DFT results

[optB86b-vdW] VNb2Ta3N6 (P3), ε_biax = -1.2% in the (0001) plane: density of states within about 0.4 eV of the Fermi level = 0.155 states/eV per atom
[DFT-PBE] SiZrSnS6 (P3m1): density = 3.918 g/cm³, mean distance to the nearest neighbour = 2.493 Å, lattice constant a = 4.439 Å, lattice constant c = 10.69 Å, mean distance from the Si site to its 8 nearest neighbours = 2.487 Å
[PBE+D3(BJ)] Ag3AuI4 (P3m1), -0.5% biaxial strain in the (0001) plane: energy relative to the unstrained cell = 0.285 meV/atom, mean in-plane stress, positive in tension = -0.285 GPa
[HSE06@PBE] gallium(II) selenide (GaSe), isolated sheet, uniaxial strain εxx = +1%, x ∥ shortest lattice vector: electron affinity = 3.53 eV
[PET-MAD-S 1.6 (machine-learned potential)] TaWMoP3 (Cm): bulk modulus = 202 GPa
[WC] Hf2CAl (Imm2): volume = 15.3 Å³ per atom
[DFT (LDA)] PbGeSSe (Pm) (remark: doubtful: the gap is so narrow that the bands may be inverted): electron effective mass = 0.17 electron masses
[PET-OMat-S (machine-learned potential)] AlW2N (P6_3/mmc): formation energy = -0.09 eV per atom